Calculated properties

Ga3AlP2As2 in P3m1 by N12-SX → calculated E_g (direct) 1.935 eV
AgLi4NBr2 in R-3m by PBEsol+D3(BJ) → minimum optical phonon frequency ω_min at the Γ point (imaginary modes negative) 64.36 1/cm
TiW2Ir in P4_2/mmc, No. 131 by DFT-r2SCAN → mean atomic volume 15.5 Å3/atom
Rb2TiBr4I2 in C2/m, No. 12 by PET-OMat-S (machine-learned potential) → minimum optical phonon frequency ω_min at the Γ point (imaginary modes negative) 12.32 1/cm